DFT results

crystal  space group  functional  result
InTe₂Se  P2₁/m  r²SCAN+rVV10  absorption of a small sphere in water (400 to 700 nm) 29 μm²/μm³; absorption of a small sphere in water (700 to 1350 nm) 2.6 μm²/μm³
Ca₂PdAg  Fm-3m  r²SCAN  interband ε2 (0.5 eV) 11; interband ε2 (0.75 eV) 13; interband ε2 (1 eV) 17; interband ε2 (1.25 eV) 33; interband ε2 (1.5 eV) 21; interband ε2 (2 eV) 6.2